Calculated properties

GeSb2STe3, neutral vacant Sb site (site 2 of 2) in a sheet, supercell size: 28 atoms by PBEsol => thickness between the outermost atoms 10.41 Å, average outward breathing displacement of the defect's nearest neighbours -0.061 Å, displacement d_max of the most displaced host atom 0.245 Å
Na2SO4-V(001) surface, film 6.2 angstroms in thickness by PBEsol => average nearest-neighbor distance 1.726 Å, extent of the slab's atomic coordinates along the surface normal 4.827 Å, shortest interatomic distance 1.483 Å
Si2CGe(11-20) surface (P3m1, #156), film 8.6 angstroms in thickness by PBE (remark: doubtful: it includes the strain energy of another functional's geometry) => surface formation energy 0.05 J/m²
HfZrO4 (Pc), neutral O vacancy (site 1 of 4), 24-atom cell, from the pure elements by r2SCAN => defect formation energy 6.86 eV